Crystal	Case	Method	Remark	Thermochemical threshold energy at 0 K [eV]
the gas-phase ion-pair formation e⁻ + MgEt(OH) → Mg(OH)⁻ + C2H5⁺ + e⁻	-	ωB97M-V//ωB97X-D3(BJ)	not checked against measurements	9.31
dissociative ionization of gas-phase SnH2(NH3) by electron impact to give SnH(NH3)⁺ + H + 2e⁻	-	ωB97M-V//ωB97X-D3(BJ)	not checked against measurements	8.85
gas-phase ion-pair formation e⁻ + AlMe2(OH) → AlMe2⁺ + OH⁻ + e⁻	-	ωB97M-V//ωB97X-D3(BJ)	not checked against measurements	9.97
gas-phase dipolar dissociation e⁻ + NbH → Nb⁺ + H⁻ + e⁻	-	B2GP-PLYP-D3(BJ)//ωB97X-D3(BJ)	not checked against measurements; an atom's spin-orbit lowering may be too small	8.81
the gas-phase dissociative electron attachment e⁻ + ZrCl3(NCO) → ZrCl2(NCO) + Cl⁻	-	r2SCAN-D4//ωB97X-D3(BJ)	not checked against measurements	1.42
gas-phase dissociative ionization e⁻ + Sn(tBu) → Sn⁺ + tBu + 2 e⁻	-	CCSD(T)//ωB97X-D3(BJ)	not checked against measurements	8.97
gas-phase ion-pair formation e⁻ + Ta(NtBu) → Ta⁻ + NtBu⁺ (rearranged) + e⁻	-	r2SCAN-D4//ωB97X-D3(BJ)	not checked against measurements; an atom's spin-orbit lowering may be too small	11.40
the gas-phase dissociative ionization e⁻ + GeH3(NH2) → GeH2(NH2)⁺ + H + 2 e⁻	-	B2GP-PLYP-D3(BJ)//ωB97X-D3(BJ)	not checked against measurements	10.15
gas-phase DEA channel Y(NH2)3 + e⁻ → Y(NH2)2 + NH2⁻	-	ωB97M-V//ωB97X-D3(BJ)	not checked against measurements	3.58
gas-phase dissociative electron attachment e⁻ + SiH3(OEt) → SiH2(OEt) + H⁻	-	ωB97M-V//ωB97X-D3(BJ)	not checked against measurements	3.18
electron-induced dipolar dissociation of gaseous AlCl2(NH3) into Cl⁻ and AlCl(NH3)⁺	-	CCSD(T)//ωB97X-D3(BJ)	not checked against measurements	7.45
the gas-phase dissociative electron attachment e⁻ + ZrI2 → ZrI + I⁻	-	r2SCAN-D4//ωB97X-D3(BJ)	not checked against measurements; a ground state's spin is unsure	0.80
gas-phase reaction e + NCO → CO + N⁺ + 2e	parent molecule: the neutral radical of the isocyanato ligand	ωB97M-V//ωB97X-D3(BJ)	not checked against measurements	17.03
electron-impact dissociative attachment of TiOBr gas forming TiO and Br⁻	-	r2SCAN-D4//ωB97X-D3(BJ)	not checked against measurements	0.63
gas-phase ion-pair formation e⁻ + SiCl2(NHMe2) → SiCl2⁻ + HNMe2⁺ + e⁻	-	r2SCAN-D4//ωB97X-D3(BJ)	not checked against measurements	7.82
dissociative ionization of gas-phase ScOF by electron impact to give ScF⁺ + O + 2e⁻	-	PBE0-D3(BJ)//ωB97X-D3(BJ)	not checked against measurements	13.05
electron-impact dissociative attachment of MoF3Cl2 gas forming MoF3Cl and Cl⁻	-	ωB97M-V//ωB97X-D3(BJ)	not checked against measurements	-1.26
gas-phase dissociative electron attachment e⁻ + SnH3(tBu) → SnH3 + tBu⁻	-	PBE0-D3(BJ)//ωB97X-D3(BJ)	not checked against measurements	2.58
gas-phase dissociative ionization e⁻ + SnMe3(tBu) → SnMe2(tBu) + CH3⁺ + 2 e⁻	-	r2SCAN-D4//ωB97X-D3(BJ)	not checked against measurements	12.81
the gas-phase dissociative ionization e⁻ + Hf(OMe)4(PH3) → Hf(OMe)3(PH3) + OCH3⁺ (rearranged) + 2 e⁻	-	ωB97M-V//ωB97X-D3(BJ)	not checked against measurements	12.22
gas-phase dissociative ionization e⁻ + NiCp(allyl) → NiCp⁺ + allyl + 2 e⁻	-	ωB97M-V//ωB97X-D3(BJ)	not checked against measurements; the double hybrid and the other functionals disagree	9.74
gas-phase reaction e + ReO3 → ReO2 + O⁺ + 2e	-	CCSD(T)//ωB97X-D3(BJ)	not checked against measurements; a large triples correction	20.02
InF⁻ + O dissociation channel of electron attachment to an isolated InOF molecule	-	CCSD(T)//ωB97X-D3(BJ)	not checked against measurements	1.83
CH2C⁻ + N dissociation channel of electron attachment to an isolated CH2CN molecule	parent molecule: cyanomethyl radical	CCSD(T)//ωB97X-D3(BJ)	not checked against measurements	5.81